[r2SCAN] TiMn2Ga (space group Fm-3m), on the lattice of WMn2Ga (remark: doubtful): lowest zone-center optical phonon frequency (negative if imaginary) = 185.0 cm-1
[HSE06] rhombohedral ZnAgPdCa (space group R3m): calculated energy band gap = 0.00 eV
[r2SCAN] orthorhombic NiNbHf (space group Ima2), lattice fixed to that of TaNbNi: mean nearest-neighbour (NN) spacing = 2.553 Å, average distance from the Hf site to its 15 nearest neighbors = 2.987 Å
[PET-MAD-S 1.6 (machine-learned potential)] NaAlPo2 (space group I4/mcm): B_0 = 23 GPa
[r2SCAN] orthorhombic AlB3P2Sb2 (space group Cmm2) (remark: without LO-TO splitting): top zone-centre optical mode = 632 cm-1
[r2SCAN] rhombohedral BiNaSSe (space group R3m): unit cell dimension a = 4.118 Å, length of lattice vector c = 20.67 Å, D_calc = 5.627 g/cm^3, mean nearest-neighbour (NN) spacing = 2.894 Å
[PET-OMAD-S (machine-learned potential)] AuInGe (space group F-43m): single-crystal elastic constant C11 = 65.52 GPa, single-crystal elastic constant C12 = 78.65 GPa, single-crystal elastic constant C44 = -23.62 GPa
[r2SCAN] triclinic BaB2ZrS3O3 (space group P1) (remark: without LO-TO splitting): top zone-centre optical mode = 1242 cm-1